GeSb2Te4 (GST-124), ultrathin sheet; DFT (r2SCAN) (remark: doubtful); electron affinity 4.77 eV